DFT results

Within HSE06, oxygen-vacancy–hydrogen complex near the interface of an amorphous Al2O3 film on amorphous InGaZnO4 (1.4 Å into the amorphous Al2O3 from interface 2) (remark: one site in one model; one charge is only metastable; the passivant doesn't stay bonded at the defect; includes a wider rearrangement of the stack; its depth differs with its charge; this method missed its lab check) is found to have a thermodynamic transition level ε(+3/+1) relative to the valence band maximum of amorphous InGaZnO4 of 2.78 eV.